When ilmenite-type MnNiO₃ (+1.6% biaxial (0001) strain at constant perpendicular cell length) is calculated with PET-OMat-S (machine-learned potential), the E(ε) − E(0) is 6.428 meV atom⁻¹ and the half-trace of the in-plane stress tensor (compression negative) is 6.266 GPa.